Simulation summary

With DFT-r2SCAN, we obtain for Ba4Ga2O7 (space group P21/c) (remark: without LO-TO splitting) a highest Γ-point phonon frequency of 696 cm⁻¹.
With DFT-r2SCAN, we obtain for BaCa(HPO₄)₂ (space group P2₁/c) (remark: without LO-TO splitting) a highest Γ-point phonon frequency of 2795 cm⁻¹.
Calculations on LaZn₂PN₄ (space group I4̄2m) with DFT-r2SCAN (remark: without LO-TO splitting) yield a highest Γ-point phonon frequency of 865 cm⁻¹.
Calculations on TlCuPO₄ (space group C2/c) with DFT-r2SCAN (remark: without LO-TO splitting) yield a highest Γ-point phonon frequency of 1139 cm⁻¹.
Calculations on SrZrSiO5 (space group C2/c) with DFT-r2SCAN (remark: without LO-TO splitting) yield a highest Γ-point phonon frequency of 957 cm⁻¹.
With DFT-r2SCAN, we obtain for TaBO4 (space group I41/amd) (remark: without LO-TO splitting) a highest Γ-point phonon frequency of 1004 cm⁻¹.
Calculations on half-Heusler CePdBi with r2SCAN+rVV10 (remark: without LO-TO splitting) yield a highest Γ-point phonon frequency of 133 cm⁻¹.
With DFT-r2SCAN, we obtain for Ca₆InN₅ (space group P6₃/mcm) (remark: has imaginary modes; without LO-TO splitting) a highest Γ-point phonon frequency of 698 cm⁻¹.
Calculations on Sr₄Fe₂WMoO₁₂ (space group P1̄) with r2SCAN+U (remark: without LO-TO splitting) yield a highest Γ-point phonon frequency of 834 cm⁻¹.
With r2SCAN+U, we obtain for cobalt(II) chromate (space group Cmcm) (remark: without LO-TO splitting) a highest Γ-point phonon frequency of 983 cm⁻¹.
Calculations on SrRhTeO6 (space group P312) with DFT-r2SCAN (remark: without LO-TO splitting) yield a highest Γ-point phonon frequency of 672 cm⁻¹.
With r2SCAN+U, we obtain for CrTi₂F₉ (space group C2) (remark: without LO-TO splitting) a highest Γ-point phonon frequency of 683 cm⁻¹.
With DFT-r2SCAN, we obtain for Cs₃As₂F₉ (space group P3̄m1) (remark: has imaginary modes; without LO-TO splitting) a highest Γ-point phonon frequency of 550 cm⁻¹.
With DFT-r2SCAN, we obtain for Ca₂ZnIrO₆ (space group C2/m) (remark: without LO-TO splitting) a highest Γ-point phonon frequency of 753 cm⁻¹.
With DFT-r2SCAN, we obtain for bismuth tantalate (space group I4₁/a) (remark: without LO-TO splitting) a highest Γ-point phonon frequency of 808 cm⁻¹.
Calculations on SrN2 (space group I4/mmm) with DFT-r2SCAN (remark: without LO-TO splitting) yield a highest Γ-point phonon frequency of 1511 cm⁻¹.